DFT results

formula  symmetry  system  method  remark  result  experiment
NbAg intermetallic  Pmma  -  PBEsol  -  density of states within about 0.2 eV of the Fermi level 0.609 states/eV per atom; mean Fermi velocity 5.091 10⁵ m/s  -
C₅Si₃  P3m1  -  PBE  -  density of states within about 0.2 eV of the Fermi level 0.175 states/eV per atom  -
ZrSe₂ (zirconium(IV) selenide)  Fm3̄m  -  PBE  doubtful  density of states within about 0.2 eV of the Fermi level 0.460 states/eV per atom  -
niobium tungsten oxide NbWO₅  Amm2  -  LDA  doubtful: this method may have relaxed the cell to another structure than the given one  density of states within about 0.2 eV of the Fermi level 0.345 states/eV per atom  -
LaZn₂ intermetallic  Imma  -  r2SCAN  -  density of states within about 0.2 eV of the Fermi level 0.802 states/eV per atom  -
iron nickel silicide FeNi₃Si₂  P3̄m1  at 12 GPa  PBE  -  density of states within about 0.2 eV of the Fermi level 0.555 states/eV per atom; spin polarisation near the Fermi level -13.83 %; largest spin moment on one atom 0.714 μB  -
NbWMoNi intermetallic  F4̄3m  -  PBE  -  density of states within about 0.2 eV of the Fermi level 1.226 states/eV per atom; mean Fermi velocity 2.589 10⁵ m/s  -
Mn₃Fe₃GaBi intermetallic  P6̄m2  -  PBE  -  density of states within about 0.2 eV of the Fermi level 0.874 states/eV per atom; spin polarisation near the Fermi level 13.09 %; largest spin moment on one atom 2.047 μB  -
AgCu₂Al intermetallic  F4̄3m  lattice fixed to that of AgCu₂Sn  LDA  -  density of states within about 0.2 eV of the Fermi level 0.283 states/eV per atom; mean Fermi velocity 12.18 10⁵ m/s  -
AlB2-type hafnium diboride  P6/mmm  -  PBE+SOC  -  density of states within about 0.2 eV of the Fermi level 0.099 states/eV per atom  -
MAX-phase Mo₂GaC  -  +1.2% isotropic strain within the (0001) plane  r2SCAN  -  density of states within about 0.2 eV of the Fermi level 0.542 states/eV per atom  -
PdCuAuSn intermetallic  Pmm2  -2.4% isotropic strain within the (100) plane  r2SCAN  -  density of states within about 0.2 eV of the Fermi level 0.330 states/eV per atom; energy relative to the unstrained cell 9.767 meV/atom; mean in-plane stress, positive in tension -3.859 GPa  -
CuAl₂ (copper dialuminide)  P3̄m1  -  PBEsol  -  density of states within about 0.2 eV of the Fermi level 0.244 states/eV per atom; Drude plasma energy (mean over directions) 7.562 eV; Drude plasma energy (in the basal plane) 8.263 eV; Drude plasma energy (along c) 5.918 eV; resistivity times mean free path, ρλ (mean over directions) 10.18 10⁻¹⁶ Ω m²; resistivity times mean free path, ρλ (in the basal plane) 8.997 10⁻¹⁶ Ω m²  -
vanadium tin sulfide VSn₂S₆  -  atomically thin sheet  PBEsol  -  density of states within about 0.2 eV of the Fermi level 0.401 states/eV per atom; spin polarisation near the Fermi level 92.71 %; largest spin moment on one atom 0.954 μB  -
bcc elemental antimony  -  -  PBEsol  -  density of states within about 0.2 eV of the Fermi level 0.628 states/eV per atom; mean Fermi velocity 14.13 10⁵ m/s  -
SrScB₄C₄  P4/m  -  PBEsol  -  density of states within about 0.2 eV of the Fermi level 0.126 states/eV per atom  -
PbSiGe₂  P4̄m2  -  r2SCAN+rVV10  -  density of states within about 0.2 eV of the Fermi level 0.060 states/eV per atom  -
FePd (iron palladium)  Pm3̄m  -  r2SCAN  not the ground state  density of states within about 0.2 eV of the Fermi level 1.053 states/eV per atom; mean Fermi velocity 3.336 10⁵ m/s; spin polarisation near the Fermi level -76.39 %; largest spin moment on one atom 3.304 μB  FePd (CuAuI type, P4/mmm): ordered moment = 2.85 μB (for Fe)
V6PbGe  P-6m2  -  rSCAN  -  density of states within about 0.2 eV of the Fermi level 1.112 states/eV per atom  -
Pt₃PdGe₂Si₂  Pm  uniaxial [100] strain of -0.8%  rev-vdW-DF2  -  density of states within about 0.2 eV of the Fermi level 0.255 states/eV per atom  -
TiP-type molybdenum monocarbide  -  -  PBEsol  -  density of states within about 0.2 eV of the Fermi level 0.343 states/eV per atom  -
Fe  Fm-3m  -  PBE  doubtful  density of states within about 0.2 eV of the Fermi level 1.732 states/eV per atom; mean Fermi velocity 3.575 10⁵ m/s; shear modulus (Hill average) 172.7 GPa; Young's modulus (Hill average) 431.4 GPa; elastic constant C11 425.6 GPa; elastic constant C12 217.3 GPa  Fe (Im-3m): shear modulus = 82 GPa (polycrystal, electrolytic); Fe (α, bcc, Im-3m): Young's modulus = 207 GPa (298 K)
B27 titanium monosilicide  -  +2.25% isotropic strain within the (001) plane  PBE  -  density of states within about 0.2 eV of the Fermi level 0.323 states/eV per atom; energy relative to the unstrained cell 12.68 meV/atom; mean in-plane stress, positive in tension 6.384 GPa  -
Co2HfSi2  I4/mmm  -4.5% biaxial strain in the (001) plane, other dimensions held  PBE  -  density of states within about 0.2 eV of the Fermi level 0.411 states/eV per atom; energy relative to the unstrained cell 86.03 meV/atom; mean in-plane stress, positive in tension -25.17 GPa  -